DFT results

crystal	space group	system	method	remark	result
BaCd2Sb2	P-3m1	(01-11) surface	r²SCAN+rVV10	-	surface energy 0.44 J/m²
HKLaSb	P4/nmm, tetragonal	-	HSE06	-	calculated band gap 0.00 eV
SrFe2P2	I4/mmm	-	r2SCAN	-	largest atomic moment 2.43 μB; magnetisation 0.00 T; size of the spin polarisation at Fermi level 0.0 %; lead of parallel spins over the best other order -169 meV per magnetic atom
Cs$_{2}$Mg$_{2}$O$_{12}$S$_{3}$	P2$_{1}$3, cubic	-	r²SCAN+U, scaled to measurement	-	energy of Mn²⁺'s emission from r2SCAN+U 2.25 eV
homoepitaxial growth of Al on Al(100) strained by −2%, at 240 K and a flux of 0.5 ML s⁻¹	-	-	PBE	-	descent barrier 0.563 eV
Ru: the Ru(0001) surface with 1 C, 2 N and 2 H added, structure 117d50	-	-	r2SCAN	-	energy from the start -0.28 eV
BCaPt$_{3}$	Pm$\bar{3}$m, cubic	-	r²SCAN+rVV10	-	formation energy -0.63 eV per atom
ordered Ge$_{0.5}$Si$_{0.5}$O$_{2}$	I4$_{1}$md, tetragonal	-	r2SCAN	-	calculated least direct gap 4.02 eV
AlCoO$_{3}$	R3c, rhombohedral	spin polarization neglected	r2SCAN	-	calculated band gap 1.69 eV
GaAs, doped with 10^19.2 cm⁻³ Be, grown at 900 °C with anion share 0.7 and 10^−1 bar of hydrogen, annealed at 400 °C	-	-	HSE (33% exact exchange) defect energies in mass action	in holes, at the solubility limit	log10 of the doping limit per cm³ 19.91
GeNiSc(101) surface	Pnma, orthorhombic	-	PET-MAD, on a structure that it relaxed and DFT didn't	-	adsorption energy of H by a learned potential, which relaxed the structure -0.97 eV; adsorption energy of C by a learned potential, which relaxed the structure 1.88 eV; adsorption energy of CH3 by a learned potential, which relaxed the structure -0.24 eV
CdAl2Te4	I-42m	-	DD-r²SCANH with spin-orbit coupling	-	calculated band gap 2.29 eV
C$_{4}$NZr$_{5}$	R$\bar{3}$m, rhombohedral	-	r2SCAN	-	density 6.67 g/cm³; energy above competing phases 10 meV/atom; cohesive energy 7.59 eV/atom; states at Fermi level 0.16 per eV per atom
SmRh2Si2	I4/mmm	interstitial H	r2SCAN	4f moments left out	binding energy of one added H atom -0.48 eV; volume that one added H atom takes up 1.9 Å³; change of the cell's net moment with one H atom added 0.00 μB
Al$_{2}$O$_{15}$Re$_{2}$V$_{2}$	R$\bar{3}$, rhombohedral	-	r2SCAN	-	net magnetic moment 0.00 μB per atom
O$_{5}$SeY$_{2}$	Pnma, orthorhombic	-	r²SCAN+rVV10	-	net magnetic moment 0.00 μB per atom